First-principles data

Mn1 Mo5 [No. 123]; DFT-r2SCAN; E_f 0.07 eV per atom
Ni4 O5 Zn1 [No. 12]; DFT-r2SCAN; compression modulus 212 GPa
CuGa2AsS2 [I-4m2]; DFT-HSE06; calculated band gap 1.20 eV
Ba8AgGa2 [C2/m]; r2SCAN+rVV10; shear modulus of elasticity 9 GPa; Young's modulus E 22 GPa
Bi1 S3 Sb1 [No. 62]; HSE06 with spin-orbit coupling; electron density-of-states effective mass on the n side 0.55 m_e; calculated Eg^dir − Eg 0.05 eV
ordered CdSe0.25S0.75 [No. 31]; MPB, on r2SCAN+rVV10 with the gap of HSE06; lower wavelength bound of a waveguide's anomalous-dispersion regime 933 nm
Al2 O6 Sr3 [No. 139], (001) slab; DFT-r2SCAN; surface energy σ 0.70 J/m²
Ba2S3 [C2/c]; DD-RSH-CAM with spin-orbit coupling; calculated minimum direct energy gap less the fundamental gap with the dielectric-dependent range-separated hybrid DD-RSH-CAM 0.21 eV
Cu1 Li1 O6 V2 [No. 146], temperature: 300, bands: hse06, carriers: electrons, doping: 19; AMSET without the carriers' screening of phonons (r2SCAN's bands fitted to HSE06's, with spin-orbit coupling); Seebeck coefficient calculated with AMSET at 300 K and an electron concentration of 10¹⁹ cm⁻³ -528 uV/K; peak n-type thermoelectric power factor S²σ at 300 K from AMSET 16.3 μW/(cm K²); peak n-type thermoelectric power factor S²σ at 300 K along the most favorable axis, from AMSET 23.6 μW/(cm K²); AMSET peak σS² along the most favourable axis divided by σS² along the least favourable axis at equal n-type doping and 300 K 13.4; maximum figure of merit zT under electron doping at 300 K using an assumed lattice thermal conductivity 0.44
Ge1 Hg1 Li2 O4 [No. 31]; DFT-HSE06; E_f -1.59 eV per atom
Zn3BeSe4 [R3m]; DFT-r2SCAN; crystal density 5.06 g/cm^3; decomposition energy ΔEd (compound minus competing phases) 31 meV per atom; cohesive energy of the solid 3.13 eV per atom
Mg2 O6 Sb1 Sc1 [No. 146]; DFT-r2SCAN; shear modulus of elasticity 99 GPa; Young's modulus E 248 GPa
Ba1 O12 Se4 Y2 [No. 2]; r2SCANh; calculated band gap 5.65 eV
Ba3 O7 Sr4 [No. 71]; DFT-HSE06; ion-clamped dielectric constant 3.52; lowest Γ-point optical vibrational wavenumber 53 cm^-1; highest zone-centre phonon wavenumber with the longitudinal-optical (LO) correction 455 cm^-1
Ag3 Sn1 Te3 [No. 148]; r2SCAN+rVV10; shear modulus of elasticity 16 GPa; Young's modulus E 43 GPa
C2 Ga1 Ti4 [No. 194], (10-10) slab; r2SCAN+rVV10; work function φ 3.67 eV
C2 O3 Sc6 [No. 12]; r2SCAN, harmonic; lowest zone-center optical phonon frequency from r2SCAN (imaginary modes shown as negative) 205 cm^-1; highest zone-centre mode frequency from r²SCAN, neglecting LO–TO splitting 605 cm^-1; lowest phonon frequency at cell-doubling wave vectors from r2SCAN (negative values denote imaginary modes) 120 cm^-1; wavenumber of the largest imaginary mode at the r²SCAN level (written as negative, 0 if absent) 0 cm^-1; maximum phonon frequency (r2SCAN) 621 cm^-1; first moment of the normalized r2SCAN phonon density of states 340 cm^-1
O6 Pa1 V3 [No. 146]; DFT-HSE06; calculated band gap 1.23 eV
Bi1 In3 S6 [No. 11]; r2SCAN's bands fitted to HSE06's (with spin-orbit coupling); Eg used (HSE06+SOC) 1.97 eV
Ca3 Li2 N6 [No. 193]; DFT-r2SCAN; majority-minus-minority spin polarisation of the current 18 %; minimum plasma frequency over all directions 1.40 eV; max. eigenvalue of the ωp tensor 4.11 eV; electron mean free path–resistivity product λρ_0 29.3 10⁻¹⁶ Ω m²; resistivity times electron mean free path along the axis where the product is smallest 12.9 10⁻¹⁶ Ω m²; ρ × λ (worst-case axis) 93.7 10⁻¹⁶ Ω m²
Al1 C1 Y1 [No. 63]; DFT-r2SCAN; crystal density 3.95 g/cm^3; decomposition energy ΔEd (compound minus competing phases) 187 meV per atom; cohesive energy of the solid 5.44 eV per atom; density of states at the Fermi level 0.19 per eV per atom
Ag5 Al6 [No. 12]; DFT-r2SCAN; compression modulus 102 GPa
Sb5 Se1 [No. 8], (31-1) slab; DFT-r2SCAN (remark: perhaps lowered by a distortion); surface energy σ 0.22 J/m²
Al1 S1 [No. 160]; r2SCAN, of the electrons alone, at long wavelengths; Δn 0.384; index of refraction (n) 2.254
ilmenite-type MgGeO3 [R-3]; DD-r2SCANH with spin-orbit coupling; DD-r2SCANH minimum direct gap minus fundamental gap 0.12 eV
Ba3ThTe7 [Imm2]; AMSET without the carriers' screening of phonons (r2SCAN's bands fitted to HSE06's, with spin-orbit coupling); POP share of the total electron scattering rate at 300 K (pure crystal) 84 %; AMSET peak σS² along the most favourable axis divided by σS² along the least favourable axis at equal n-type doping and 300 K 1000; peak n-type thermoelectric power factor S²σ at 300 K along the most favorable axis, from AMSET 26.2 μW/(cm K²); electrical conductivity σ calculated with AMSET for 10¹⁹ cm⁻³ electron doping at 300 K 88 S/cm; μe (n = 10¹⁹ cm⁻³, 300 K, AMSET) 55 cm²/Vs
Ca1 Cu6 In6 [No. 71], (100) slab; DFT-r2SCAN; surface energy σ 0.93 J/m²
As1 Nd4 Te3 [No. 65]; DFT-PBEsol (remark: 4f moments left out); magnetic moment 0.00 μ_B/atom
Cu1 Ga1 Se3 Zn1 [No. 8]; DFT-r2SCAN; calculated band gap 0.43 eV
Mg2 O3 Zn1 [No. 71]; DFT-HSE06; calculated smallest valence-to-conduction band separation at the same k-point 5.44 eV
YScO3 [Pnma]; DFT-HSE06; magnetic moment 0.00 μ_B/atom
Pd3 Se4 [No. 12]; DFT-r2SCAN; average volume per atom 19.7 A^3/atom